First-principles data

compound, system, method, remark, Hf 5d share of the extra electron's orbital in the relaxed anion [%], Hf 6s share of the extra electron's orbital in the relaxed anion [%], share of the extra electron's orbital in the relaxed anion that lies outside the free atoms' occupied shells [%], root-mean-square radius of the extra electron's orbital in the relaxed anion [Å]
gaseous Hf(NiPr2)(OMe)3, name: (diisopropylamido)trimethoxohafnium, ωB97M-V//ωB97X-D3(BJ), the ion is at best metastable, 36, 27, 22, 2.6